formula & space group & system & method & result \\
\hline
MoO3 & Pnna, #52 & - & HSE06 & length of lattice vector a 5.638 Å; unit-cell parameter b 7.204 Å; c 5.574 Å \\
AlGa4AsSb4 & R3m, #160 & Ge substitutional on Ga (site 4 of 4), x_Ge = 25% & r2SCAN & length of lattice vector a 4.358 Å; c 51.92 Å; average distance from the dopant site to its 4 nearest neighbors 2.670 Å; ΔV/V (per-atom volumes) 2.523 % \\
TiMnRh2 & P4/mmm & Ni substituting for Mn, 1 in 8 & r2SCAN & length of lattice vector a 3.092 Å; c 6.000 Å; average distance from the dopant site to its 14 nearest neighbors 2.822 Å; ΔV/V (per-atom volumes) -0.861 % \\
Fe7Rh & R-3m & - & r2SCAN & length of lattice vector a 8.173 Å; c 10.12 Å \\